Computed values

formula  system  functional  remark  result
atomic N on the Si-terminated C54-TiSi2(111) surface  axes a < b < c, 1.5 N atoms/nm², most stable site  RPBE on rescaled rev-vdW-DF2 geometries  the same calculation in rev-vdW-DF2 missed its lab check on pure metals; the clean surface is partly reconstructed  N chemisorption energy (gas ref. NH₃ − 3/2 H₂, exothermic negative) 0.04 eV
amorphous InGaZnO4 (cooled at 270 K/ps)  In atom (neighbours O at 2.09, 2.12, 2.14, 2.25, 2.31 and 2.40 Å; nearest metal Zn at 2.99 Å; 2.75 Å from the defect) at interstitial H (charge 0; as H on metal; nearest metals Zn at 1.7 Å, Zn at 1.9 Å, In at 2.7 Å, Ga at 2.9 Å and Ga at 3.1 Å)  r²SCAN  a learned potential made the glass; the structure isn't a minimum in HSE06; this form is never the stable one in HSE06  spin-up minus spin-down s-electron count in the atomic PAW sphere -0.002 electrons; p-projected spin density integrated over the atomic PAW sphere -0.002 electrons; l = 2 spin population in the atom's PAW augmentation sphere 0.000 electrons